DFT results

RuIr3Co (space group C2/m), (100) surface, 9.7 Å film / DFT (r2SCAN) (remark: doubtful) / E_surf: 2.86 J/m2
Ir5Co9 (space group P3m1) / PET-OMat-S (machine-learned potential) / formation enthalpy: 0.04 eV atom⁻¹